First-principles data

r2SCAN+rVV10 gives silver iodide (AgI) (space group F-43m) a ρ of 5.59 g/cm3, an E_hull (compound itself excluded from the hull) of 20 meV per atom and an energy of cohesion of 2.54 eV atom⁻¹. Experimentally, AgI (F-43m) has a density of 5.67 g/cm³ (miersite, calculated from X-ray cell). Experimentally, AgI (phase not stated) has a cohesive energy of 2.3487 eV per atom (298 K).

DFT-r2SCAN predicts that ZrNi2Ge3 (space group I4/mmm) has a ρ of 7.72 g/cm3, an E_hull (compound itself excluded from the hull) of 36 meV per atom, an energy of cohesion of 4.93 eV atom⁻¹ and a DOS at EF of 0.31 per eV per atom.

DFT-r2SCAN predicts that NbRh3Al2 (space group P4/mmm) has a ρ of 9.00 g/cm3, an E_hull (compound itself excluded from the hull) of -6 meV per atom, an energy of cohesion of 5.95 eV atom⁻¹ and a DOS at EF of 0.31 per eV per atom.

DFT-r2SCAN gives MgNb15C8 (space group Cm) (nonmagnetic calculation) a ρ of 7.41 g/cm3, an energy of cohesion of 7.13 eV atom⁻¹ and a DOS at EF of 0.403 per eV per atom.

DFT-r2SCAN predicts that Ti2V2C3 (space group C2/m) has a ρ of 5.14 g/cm3, an energy of cohesion of 6.75 eV atom⁻¹ and a DOS at EF of 0.38 per eV per atom.

DFT-r2SCAN predicts that Rh2ZnGa (space group P4/mmm) has a ρ of 10.60 g/cm3, an E_hull (compound itself excluded from the hull) of 13 meV per atom, an energy of cohesion of 4.46 eV atom⁻¹ and a DOS at EF of 0.27 per eV per atom.

DFT-r2SCAN gives DyRhBi (space group P-62m) a ρ of 11.88 g/cm3, an E_hull (compound itself excluded from the hull) of 21 meV per atom and a DOS at EF of 0.50 per eV per atom.

DFT-r2SCAN gives CeRu2B2 (space group Fddd) a ρ of 8.23 g/cm3, an E_hull (compound itself excluded from the hull) of -27 meV per atom, an energy of cohesion of 6.39 eV atom⁻¹ and a DOS at EF of 0.83 per eV per atom.

DFT-r2SCAN gives Al32H (space group P-43m) (nonmagnetic calculation) a ρ of 2.80 g/cm3, an energy of cohesion of 3.53 eV atom⁻¹ and a DOS at EF of 0.35 per eV per atom.

DFT-PBEsol gives Re2Al (space group I4/mmm) a ρ of 15.68 g/cm3, an E_hull (compound itself excluded from the hull) of -51 meV per atom and a DOS at EF of 0.46 per eV per atom.

DFT-r2SCAN predicts that Ba3GeO4 (space group Pmn2_1) has a ρ of 5.58 g/cm3, an E_hull (compound itself excluded from the hull) of 127 meV per atom and an energy of cohesion of 5.13 eV atom⁻¹.

DFT-r2SCAN predicts that La4Pd20Sn12H (space group Pm) (nonmagnetic calculation) has a ρ of 9.03 g/cm3, an energy of cohesion of 4.38 eV atom⁻¹ and a DOS at EF of 0.427 per eV per atom.

DFT-PBEsol gives Hf3SnC (space group Cmcm) a ρ of 12.43 g/cm3, an E_hull (compound itself excluded from the hull) of -32 meV per atom and a DOS at EF of 0.42 per eV per atom.

DFT-r2SCAN predicts that Ta4MoFe (space group Cmmm) has a ρ of 14.78 g/cm3, an E_hull (compound itself excluded from the hull) of 22 meV per atom, an energy of cohesion of 7.11 eV atom⁻¹ and a DOS at EF of 0.53 per eV per atom.

DFT-r2SCAN predicts that Y3Ni6Ga2 (space group Im-3m) has a ρ of 7.27 g/cm3, an E_hull (compound itself excluded from the hull) of -12 meV per atom, an energy of cohesion of 4.70 eV atom⁻¹ and a DOS at EF of 0.64 per eV per atom.

vdW-DF3-opt2 predicts that tin monoxide (SnO) (space group Cmce) has a ρ of 6.23 g/cm3 and an E_hull (compound itself excluded from the hull) of 121 meV per atom. When SnO (P4/nmm) is measured, the density is 6.45 g/cm³ (given as specific gravity).

r2SCAN+rVV10 gives Cu2HgSiTe3S (space group Cm) a ρ of 6.34 g/cm3, an E_hull (compound itself excluded from the hull) of 45 meV per atom and an energy of cohesion of 3.25 eV atom⁻¹.

DFT-r2SCAN gives Nb6FeRh (space group Pm-3) a ρ of 8.82 g/cm3, an E_hull (compound itself excluded from the hull) of 21 meV per atom, an energy of cohesion of 6.24 eV atom⁻¹ and a DOS at EF of 0.88 per eV per atom.

DFT-r2SCAN gives CuZr4S8 (space group P3m1) a ρ of 4.04 g/cm3, an E_hull (compound itself excluded from the hull) of 26 meV per atom, an energy of cohesion of 5.51 eV atom⁻¹ and a DOS at EF of 0.41 per eV per atom.

DFT-r2SCAN gives UPtZn (space group Pnma) a ρ of 14.06 g/cm3, an E_hull (compound itself excluded from the hull) of -71 meV per atom, an energy of cohesion of 4.90 eV atom⁻¹ and a DOS at EF of 0.77 per eV per atom.

r2SCAN+rVV10 gives SmMoO4Cl (space group C2/m) a ρ of 4.57 g/cm3 and an E_hull (compound itself excluded from the hull) of -7 meV per atom.

DFT-r2SCAN predicts that Ti7Nb8AgC16 (space group P-1) has a ρ of 6.57 g/cm3, an E_hull (compound itself excluded from the hull) of 176 meV per atom, an energy of cohesion of 7.13 eV atom⁻¹ and a DOS at EF of 0.32 per eV per atom.

r2SCAN+rVV10 predicts that La2NiS (space group R-3m) has a ρ of 6.01 g/cm3, an E_hull (compound itself excluded from the hull) of 142 meV per atom, an energy of cohesion of 5.33 eV atom⁻¹ and a DOS at EF of 0.41 per eV per atom.

r2SCAN+rVV10 gives rock-salt chromium nitride a ρ of 6.21 g/cm3, an E_hull (compound itself excluded from the hull) of -326 meV per atom and an energy of cohesion of 5.20 eV atom⁻¹. As measured, it has a density of 6.1 g/cm³ (B1, X-ray density) and a cohesive energy of 5.15 eV per atom (rock-salt).

r2SCAN+rVV10 gives SbAsO4 (space group P2_1/m) a ρ of 4.94 g/cm3, an E_hull (compound itself excluded from the hull) of 30 meV per atom and an energy of cohesion of 4.29 eV atom⁻¹.

DFT-r2SCAN gives PmAu5 (space group F-43m) a ρ of 15.78 g/cm3, an E_hull (compound itself excluded from the hull) of 16 meV per atom and a DOS at EF of 0.46 per eV per atom.

DFT-r2SCAN gives NdNi4Ga6 (space group P-6m2) a ρ of 8.16 g/cm3, an E_hull (compound itself excluded from the hull) of 49 meV per atom and a DOS at EF of 0.48 per eV per atom.

DFT-r2SCAN predicts that SrMg5Al2 (space group Immm) has a ρ of 2.18 g/cm3, an E_hull (compound itself excluded from the hull) of 34 meV per atom, an energy of cohesion of 2.28 eV atom⁻¹ and a DOS at EF of 0.36 per eV per atom.

DFT-r2SCAN predicts that TmCu4Ge2 (space group P4_2/mnm) has a ρ of 9.12 g/cm3, an E_hull (compound itself excluded from the hull) of 21 meV per atom and a DOS at EF of 0.37 per eV per atom.

DFT-r2SCAN predicts that γ′-Ni3Ga has a ρ of 9.22 g/cm3, an E_hull (compound itself excluded from the hull) of -24 meV per atom, an energy of cohesion of 4.46 eV atom⁻¹ and a DOS at EF of 0.51 per eV per atom.

r2SCAN+U predicts that Ni5SnO4(BO3)2 (space group Pnma) has a ρ of 5.63 g/cm3 and an E_hull (compound itself excluded from the hull) of -23 meV per atom.

DFT-r2SCAN gives Ti6Pb2O (space group P-3m1) a ρ of 7.96 g/cm3, an E_hull (compound itself excluded from the hull) of -4 meV per atom, an energy of cohesion of 4.82 eV atom⁻¹ and a DOS at EF of 0.76 per eV per atom.